{"compound": "CuF₂", "system": "2D form, in-plane strain: -1.2%, biaxial", "method": "PBE", "directionally averaged hole effective mass (harmonic mean) [m0]": 1.942, "largest atomic spin magnetic moment [μB]": 0.709, "energy relative to the unstrained structure [meV atom⁻¹]": 1.763, "mean in-plane stress (σ_xx + σ_yy)/2 (negative in compression) [N/m]": -0.527}